Simulation summary

a free-standing (010) film of 7 cation layers cut from polar orthorhombic (Pca21) HfO2 (polar axis c, bare) was studied in one-shot HSE06 on r2SCAN+rVV10 orbitals and geometries (remark: this method missed its lab check; the k-mesh can miss a band edge), where its IE from the bulk valence band edge (higher-E<sub>vac</sub> face) equals 8.57 eV and its ionization energy from the bulk VBM at the surface with the lower vacuum level equals 8.35 eV.

Ni(CO)<sub>3</sub> on a NiSi(010) surface terminated by both Ni and Si atoms (indexed with b < a < c) was studied in RPBE//rev-vdW-DF2 (remark: the same calculation in rev-vdW-DF2 missed its lab check), where its formation energy referenced to solid Ni and gas-phase CH<sub>4</sub>, H<sub>2</sub>O and H<sub>2</sub> equals 5.33 eV.

Within optB88-vdW//rev-vdW-DF2, BHBr on Mo(321) (remark: the same calculation in rev-vdW-DF2 missed its lab check; some starts fell apart, so it may be short-lived) is found to have a formation energy (gas-phase references: BH<sub>3</sub>, HBr, H<sub>2</sub>) of -2.83 eV.

Within DD-r2SCAN, Te at the O position in α-quartz silica (space group P3<sub>2</sub>21) (total spin moment of 1 μB in the +1 charge state and 0 μB in the 0 charge state) (remark: such values missed their lab check) is found to have an emission FWHM at 0 K for electron capture in charge state +1 of 0.60 eV and a photoluminescence linewidth at 0 K for recombination of a valence-band hole with the defect in charge state 0 of 0.59 eV.

The reaction N-H* + Hf(MeCp)2Me(OMe) → N-Hf(MeCp)2(OMe)* + CH4 (Hf(MeCp)2Me(OMe) = methoxo(methyl)bis(methylcyclopentadienyl)hafnium) at a full inhibitor layer of acetylacetone (enol) (bound by Hacac + NH2* → C5H7O2* + NH3; 3.4 per nm²), less one molecule per cell, on amorphous Si<sub>3</sub>N<sub>4</sub> with 4.3×10¹⁴ cm⁻² NH<sub>2</sub> and 4.3×10¹⁴ cm⁻² NH (simulation cell cross-section 1.16 nm²) was studied in r2SCAN+rVV10 (remark: not checked against measurements; its edge-sharing tetrahedra may be unusually reactive; one patch of a glass that a learned potential made; the slab has a lower form), where its final-state energy with products adsorbed, relative to reactants at infinite separation equals 0.24 eV.

Within TASK on r2SCAN geometries, the laterally shifted antiphase boundary on (110) in BN (boron nitride) (space group F-43m) (after in-plane rigid-body translation from the ideal structure, repeat period 30 Å) (remark: not checked against measurements) is found to have a calculated decrease in band gap of 0.080 eV, a VBM shift relative to the perfect crystal of 0.024 eV and a conduction band offset relative to the perfect crystal (positive upward) of -0.057 eV.

An S atom (bonded to 2 H, and to 2 Ru of the surface) of intact adsorbed H2S on clean RuAl(110) surface (adsorbate coverage of 1.00 per nm²) was studied in r2SCAN on r2SCAN+rVV10 geometries (remark: at best metastable, as a reacted form is lower), where its net Bader charge of the sulfur atom in the ground state equals -0.04 e, its net Bader charge of the core-ionized sulfur atom, core-hole charge included equals -0.32 e and its ΔN<sub>Bader</sub> of the adsorbate (core-hole state minus ground state, overestimates charge transfer) equals 0.84.

Within r2SCAN+rVV10, the reaction Si-CH3 + NH3 → Si-NH2 + CH4 of one molecule with one Si-CH3 bond in organosilicate glass (SiCOH) with one methyl group to three Si (modelled as Si30C10O55H30) (at one 1.83 Å bond picked for a low product, with the attacked Si bonded to 3 O and 1 C, and the leaving C to 3 H and 1 Si at angles of 109°, 112° and 113° to the bond, in the product) (remark: the glass is a bond-switching model) is found to have a Si(attacked)–N(molecule) distance of 1.69 Å.

Within r2SCAN+rVV10, the reaction GeH3(g) + H* → GeH4(g) (abstraction by a radical) at a surface Si atom on H/Si(001)-(2×1) surface (slab area 2.36 nm² per cell) (remark: its k-points omit Γ, so the gap may be too wide) is found to have an E<sub>LUMO</sub> − E<sub>vac</sub> of the slab after reaction, with any gaseous byproduct removed of -3.89 eV.

the gas-phase dissociative ionization e⁻ + CoH(chd) → CoH + chd⁺ + 2 e⁻ (chd: 1,3-cyclohexadiene) was studied in B2GP-PLYP-D3(BJ)//ωB97X-D3(BJ) (remark: not checked against measurements; spin-contaminated; an electronic state is unsure), where its E<sub>th</sub> (thermochemical, 0 K) equals 9.83 eV.

Within transition-state theory on rev-vdW-DF2//r2SCAN+rVV10, the reaction [C4H9S]* + HfCp(NMe2)3 → NMe2* + [C4H9S]Hf(C5H5)(NMe2)2 (HfCp(NMe2)3 = (cyclopentadienyl)tris(dimethylamido)hafnium) at a full inhibitor layer of butanethiol (bound by BuSH → C4H9S* + ½ H2; 6.1 per nm²) on bare Cu(111) surface (at a gas pressure of 10 Pa, in a 1.48 nm² simulation cell) (remark: not checked against measurements; a structure isn't fully relaxed; a surface atom is drawn up, over an unknown barrier; an inhibitor lifts off the surface, over an unknown barrier; from a constrained structure, not a true saddle; the final products' energy is unknown; with estimated vibrations) is found to have a common logarithm of the net per-site reaction rate in s⁻¹ at 150 °C, competition from other reactions ignored of -35.0, a common logarithm of the net per-site reaction rate in s⁻¹ at 250 °C, competition from other reactions ignored of -28.8 and a common logarithm of the net per-site reaction rate in s⁻¹ at 350 °C, competition from other reactions ignored of -24.6.

The reaction Al-O + H2O → Al-OH + H-O of one molecule with one Al-O bond in glassy Al<sub>2</sub>O<sub>3</sub> (at the saddle point of the reaction at a single typical 1.78 Å bond, target Al 5-fold coordinated by O, leaving O 3-fold by Al at 129° and 136° to the bond) was studied in r2SCAN+rVV10 (remark: a learned potential made the glass; other bonds change too; the attacked bond doesn't fully break; a higher saddle may lie on the way), where its Bader effective charge of the Al being attacked equals 2.52 e, its partial charge (Bader) on the leaving O equals -1.59 e, its Bader charge of the molecule-derived O equals -1.47 e and its QTAIM charge of the transferred H atom equals 0.64 e.